DFT results

According to DFT (r2SCAN), GdNbO4 (C2/c, no. 15) has a maximum spin magnetic moment on a single atom of 6.934 μ_B.
At the TASK level, a neutral vacancy on the hydrogen sublattice (site 1 of 3) in LiH3NI (P21, no. 4) (24-atom cell) (remark: doubtful: differences from other cells or methods may come from unequal k-meshes, smearings or other settings) shows a maximum spin magnetic moment on a single atom of 0.694 μ_B.
According to PBEsol+D3(BJ), Se36S17I (C2, no. 5) (remark: doubtful: the moment doesn't fit the electron count, so bands are partly filled on this k-mesh) has a maximum spin magnetic moment on a single atom of 0.074 μ_B.
At the DFT (r2SCAN) level, Ru substituting for Si in SiN2 (Pa-3) (1 in 16) (remark: doubtful) shows a maximum spin magnetic moment on a single atom of 1.205 μ_B.
At the DFT (r2SCAN) level, Sr3Cr2O8 (R-3m) (remark: doubtful: differences from other cells or methods may come from unequal k-meshes, smearings or other settings) shows a maximum spin magnetic moment on a single atom of 0.857 μ_B.
At the hybrid DFT (HSE06) level, CrZrCN (R3m, no. 160) (remark: not the ground state) shows a maximum spin magnetic moment on a single atom of 2.680 μ_B.
At the SOGGA level, CsFeMo2O8 (P-3m1, no. 164) (remark: not the ground state) shows a maximum spin magnetic moment on a single atom of 3.981 μ_B.
At the DFT (LDA) level, ordered MnClBr0.5I0.5 (Cm, no. 8) shows a maximum spin magnetic moment on a single atom of 4.340 μ_B.